Simulation summary

- amorphous InGaZnO4 cooled from the melt at 3 K/ps, O atom (bonded to 2 In and 1 Ga; 2.89 Å from the defect) at an O vacancy (charge +2; the missing O was bonded to 2 In, 1 Ga and 1 Zn; nearest metals In at 2.4 Å, In at 2.5 Å, Zn at 2.5 Å, Ga at 2.9 Å and Ga at 3.4 Å): LAK on r²SCAN geometries (remark: such values missed their lab check; a learned potential made the glass) ¹⁷O quadrupole coupling C_Q (eQV_zz/h) 5.25 MHz